crystal  symmetry  theory  remark  3D migration barrier of interstitial H (HSE06) [eV]
β-Al2TiO5  Cmcm  a search for hops corrected in HSE06 (with a learned potential, which alone relaxed some or all structures)  here with no correction for the supercell's size  1.794